Task: estimate the DD-PBE0 on HSE06 geometries result for Lu replacing Hf adjacent to Nb replacing Hf (Lu_{Hf}–Nb_{Hf}) in monoclinic HfO₂ (charge -1, spin 1/2, about C1 symmetry, nucleus: Nb with 7 O at 2.00 to 2.27 Å, part of the defect and with the most spin) (remark: transition-metal guests' couplings missed their lab check; the orbital term is left out, and may be large).
Answer: anisotropic hyperfine constant b of ⁹³Nb (A∥ = a + 2b) 94.2 MHz